Calculated properties

Compound & Space group & Case & Theory & Remark & Surface energy [J/m2] \\
\hline
NiCu3Al(11-20) & R3m, rhombohedral & 7.8 Å film & EAM (force field) & - & 1.6 \\
Y2SbTe(110) & P4/mmm, tetragonal & 15.3 Å film & DFT (r2SCAN) & - & 0.5 \\
LaNiCuSi2 & P4/nmm & (100) surface, 4.1 Å film & hybrid DFT (HSE06) & doubtful: it includes the strain energy of another functional's geometry & 1.4 \\
In2GaAs3 & Cmc21 & (100) surface, 12.3 Å film & hybrid DFT (HSE06) & - & 0.5 \\